First-principles data

r²SCAN gives Hg4Se3S (Amm2) (-1.5% uniaxial strain along [010]) a V/N of 30.0 Å^3/atom. rVV10 gives Ag$_3$H$_2$F (I4/mmm) a theoretical energy gap of 0.63 eV. optB86b-vdW predicts that Ba$_4$Ir$_2$Pt$_2$C$_3$N (Fmmm) (remark: doubtful: it includes the strain energy of another functional's geometry) has a heat of formation of -0.31 eV atom⁻¹. HSE06 gives ordered Hg$_{0.25}$Zn$_{0.75}$Se (P$\bar{4}$3m) a theoretical energy gap of 1.57 eV. PET-OMAD-S (machine-learned potential) predicts that Na3TaS2Se2 (Fmm2) has a wavenumber of the lowest-lying optical phonon at the Brillouin zone centre (negative if imaginary) of 54.51 cm⁻¹. rev-vdW-DF2+U gives KInMo2O8 (P-3m1) (remark: doubtful) a hole effective mass m$_h$* harmonically averaged over directions of 2.966 mₑ. r²SCAN gives Pt3Se2 (R32) a V/N of 18.8 Å^3/atom. PBEsol predicts that BiSbGeO$_5$ (Cm) (uniaxial [001] strain of +1.6%) (remark: without LO-TO splitting) has a highest Γ-point phonon frequency of 840 cm⁻¹.